DFT results

At the GGA-PBEsol level, a neutral vacancy on the Zn sublattice (next to 2 Pd and 10 Zn) in hexagonal PdZn5 (space group #189) (Pd-rich environment, 36 atoms per supercell) shows a ΔE_f of 0.61 eV.